DFT results

Ta3Nb3W4Mo4 in Amm2, Amm2 order with 33% unlike pairs / PET-OMat-S (machine-learned potential) / formation energy: -0.06 eV per atom
Y2Mn2Ga2B in C2/m, +0.5% biaxial strain in the (100) plane / HISS (remark: doubtful: it relaxed to a cell whose proportions differ from the given one's by over 8%) / volume: 16.9 Å³ per atom
tetragonal TiNi4Pt5 in P4/mmm, No. 123 / PET-OMat-S (machine-learned potential) / shear modulus (Hill average): 79.50 GPa / Young's modulus (Hill average): 211.1 GPa / elastic constant C11: 315.8 GPa / elastic constant C12: 137.3 GPa / elastic constant C13: 167.3 GPa / elastic constant C33: 264.4 GPa
trigonal LaScGeN2O2 in P3m1, No. 156 / r2SCAN (remark: doubtful) / hole mass (harmonic mean over directions): 1.537 m_e